Calculated properties

According to PBE, Hf2TiS6 (Immm) has a crystallographic density Dx of 5.711 g cm⁻³, a mean nearest-neighbor separation of 2.588 Å, a lattice constant a of 4.590 Å, a unit-cell edge length b of 6.188 Å, a c-axis lattice parameter of 12.23 Å and an average nearest-neighbor distance at the 10-coordinate S site of 2.915 Å.

According to SevenNet-0 (machine-learned potential), scandium gallium aluminum phosphide (ScGaAl2P4) (P4/mmm, no. 123) has a formation enthalpy of -0.63 eV per atom.

According to HSE06, lead zirconium titanium oxide (Pb3Zr2TiO9) (Pm, no. 6) has a theoretical energy band gap of 3.97 eV.

According to PBEsol, WGeSi (I4mm, no. 107) has a bulk modulus B0 of 211 GPa.

At the PET-MAD-S 1.6 (machine-learned potential) level, NaAgClBr (R3m, no. 160) shows a formation enthalpy of -1.30 eV per atom.

According to LDA, TiGeSi (Fdd2, no. 43) ([100]–[001] shear strain: +3.6%) has a density of states within about 0.2 eV of the Fermi energy of 0.358 states/eV per atom, a strain energy Es of 6.575 meV per atom and a shear stress τ of 4.096 GPa.

At the r2SCAN level, OsSi (Pm-3m) (+4.5% shear strain between [110] and [001]) (remark: doubtful) shows a density of states within about 0.2 eV of the Fermi energy of 0.123 states/eV per atom.

According to PET-OMat-S (machine-learned potential), WC-type tantalum(III) nitride (remark: without LO-TO splitting) has an ω_max(Γ) of 529 cm^-1.

According to PET-OMat-S+D3(BJ) (machine-learned potential), Ga2SeS (P3m1) (+2% uniaxial strain along [11-20], other dimensions held) has a strain energy Es of 2.804 meV per atom and an axial stress under uniaxial loading (tensile positive) of 1.914 GPa.

According to PBEsol, lanthanum scandium carbide (La3ScC) (Pm-3m, no. 221) has a wavenumber of the lowest-lying optical phonon at the Brillouin zone centre (negative if imaginary) of 47.66 cm^-1.

According to LDA, ZrSi3O8 (P2/m, no. 10) has an average volume per atom of 8.9 Å³ per atom.

According to PBEsol, Ga2SiO5 (Pnma) has a hole conductivity effective mass (directional harmonic mean) of 3.073 m_0.